Within r2SCAN+rVV10, gamma-indium sulfide (space group P-3m1) is found to have a net magnetization of 0.00 μ_B/atom. BaNi2Ge (space group Pmmn) was studied in r²SCAN, where its net magnetization equals 0.00 μ_B/atom. CaSnI4 (space group Pmma) was studied in optB86b-vdW, where its net magnetization equals 0.00 μ_B/atom. Within GGA-PBEsol, Li2PtAu (space group P4/mmm) is found to have a net magnetization of 0.00 μ_B/atom. Within r2SCAN+rVV10, In4TeSe5 (space group Pm) is found to have a net magnetization of 0.00 μ_B/atom. Within r²SCAN, BaIrIn5 (space group P4/mmm) is found to have a net magnetization of 0.00 μ_B/atom. Within r²SCAN, CaW2Al4 (space group I4/mmm) is found to have a net magnetization of 0.00 μ_B/atom. TlSbS2 (space group Cm) was studied in r²SCAN, where its net magnetization equals 0.00 μ_B/atom.